Calculated properties

## Ca$_{3}$Bi$_{2}$Se$_{6}$ [R$\bar{3}$m]
DFT-PBEsol results
remark: doubtful: it includes the strain energy of another functional's geometry
formation energy: -1.27 eV/atom

## La$_{7}$Zn [Fm$\bar{3}$m]
DFT-PBEsol results
formation energy: -0.03 eV/atom

## MgPbF6 [Fm-3m]
PET-MAD-S 1.6 (machine-learned potential) results
formation energy: -2.76 eV/atom

## Hf$_{3}$ZrO [Pm$\bar{3}$m]
DFT (LDA) results
formation energy: -1.27 eV/atom

## VMoP2 [P-3m1]
DFT-PBEsol results
formation energy: -0.84 eV/atom

## Cu$_{2}$ZnSnSe$_{3}$S [Cm]
PET-MAD-S 1.6 (machine-learned potential) results
formation energy: -0.51 eV/atom

## MgTiPt$_{6}$ [P4/mmm]
r²SCAN+SOC results
formation energy: -0.80 eV/atom

## KNaCu2Se2 [P-3m1]
DFT-r2SCAN results
formation energy: -0.78 eV/atom

## Mo$_{2}$MnS$_{2}$Se$_{4}$ [P3m1]
r²SCAN+rVV10 results
remark: not the ground state
formation energy: -0.71 eV/atom

## Y$_{5}$SbBi$_{4}$ [Immm]
DFT (LDA) results
remark: doubtful: it includes the strain energy of another functional's geometry
formation energy: -1.05 eV/atom

## CaPtGeH [P4/nmm]
DFT-PBEsol results
formation energy: -0.70 eV/atom

## Rb2K2OBr2 [I4/mmm]
vdW-DF2 results
formation energy: -1.78 eV/atom

## InGa$_{3}$Al$_{3}$As$_{7}$ [R3m]
r²SCAN-L results
remark: doubtful: it includes the strain energy of another functional's geometry
formation energy: -0.47 eV/atom

## ordered CdS$_{0.2}$Se$_{0.6}$Te$_{0.2}$ [R3m]
PET-MAD-S 1.6 (machine-learned potential) results
formation energy: -0.72 eV/atom

## ordered WGe$_{0.5}$Si$_{1.5}$ [P4/mmm]
DFT-r2SCAN results
formation energy: -0.18 eV/atom

## Ta$_{2}$NbV$_{3}$AsP$_{5}$ [Cm]
DFT (LDA) results
remark: doubtful: it includes the strain energy of another functional's geometry
formation energy: -0.91 eV/atom

## ZnPSeS$_{2}$ [P$\bar{1}$]
r²SCAN+D3(BJ) results
formation energy: -0.52 eV/atom

## ordered Mg$_{0.25}$Zn$_{0.75}$S$_{0.5}$Te$_{0.5}$ [R3m]
DFT (LDA) results
formation energy: -0.66 eV/atom

## TaVPd$_{2}$Al$_{2}$ [P$\bar{4}$m2]
DFT (LDA) results
formation energy: -0.22 eV/atom

## Ca$_{6}$ZrS$_{8}$ [Fm$\bar{3}$m]
DFT-HSE06 results
formation energy: -2.23 eV/atom

## Z-phase TaCrN [P4/nmm]
DFT-HSE06 results
formation energy: -0.55 eV/atom

## WMo5 [Cmmm]
SevenNet-l3i5 (machine-learned potential) results
formation energy: -0.02 eV/atom

## HfNb$_{2}$CN$_{2}$ [I4mm]
DFT-HSE06 results
formation energy: -1.21 eV/atom

## ordered Y$_{3}$Zn$_{1.5}$Hg$_{0.5}$In [I4mm]
PET-OMat-S (machine-learned potential) results
formation energy: -0.45 eV/atom

## RuNiRh [I4mm]
rev-vdW-DF2 results
formation energy: 0.07 eV/atom

## Lu6TeS12 [R-3]
DFT-PBEsol results
formation energy: -1.56 eV/atom

## Ag$_{2}$PbSnCl$_{6}$ [R3]
DFT-HSE06 results
formation energy: -0.92 eV/atom

## TaTiN [P-3m1]
PET-MAD-S 1.6 (machine-learned potential) results
formation energy: -1.22 eV/atom

## CdGe$_{2}$Sn$_{3}$Se$_{6}$ [C2/m]
DFT-PBEsol results
formation energy: -0.35 eV/atom

## Ca$_{2}$Ir$_{3}$As [R$\bar{3}$m]
TM results
formation energy: -0.47 eV/atom

## ordered W$_{0.5}$Mo$_{0.5}$Si$_{2}$C$_{3}$ [P3m1]
MACE-MPA-0 (machine-learned potential) results
formation energy: 0.02 eV/atom

## Pb$_{4}$CdSe$_{5}$ [I4/m]
DFT-HSE06 results
formation energy: -0.60 eV/atom